DFT results

- monoclinic GeP4Si2 in P2_1/m: GGA-PBE volume 22.5 Å³ per atom
- tetragonal ordered Zr0.75Ti0.25O2 in I-42m, biaxial ε∥ = +2%, (110) plane: GGA-PBEsol volume 11.1 Å³ per atom